Computed values

Formula & Space group & Method & Remark & Energy relative to the composition-weighted average of Cu$_{8}$Ge and Ag$_{8}$Ge in their I4/mmm forms [meV atom⁻¹] \\
\hline
Cu4Ag4Ge & I4/mmm & optB88-vdW & doubtful: it includes the strain energy of another functional's geometry & 86.03 \\